Sr3Nb2MoO9 (space group P-3m1) by r2SCAN+U (remark: has imaginary modes) -> most negative vibrational frequency of the lattice -132 1/cm
AgPtF6 (space group C2/c, monoclinic) by DFT (r2SCAN) (remark: has imaginary modes) -> most negative vibrational frequency of the lattice -28 1/cm
SrCaZrTiO6 (space group F-43m, cubic) by DFT (r2SCAN) (remark: has imaginary modes) -> most negative vibrational frequency of the lattice -194 1/cm, highest lattice vibrational frequency 875 1/cm
Ba3CaPa2O9 (space group P-3m1, trigonal) by DFT (r2SCAN) (remark: has imaginary modes) -> most negative vibrational frequency of the lattice -154 1/cm, highest lattice vibrational frequency 784 1/cm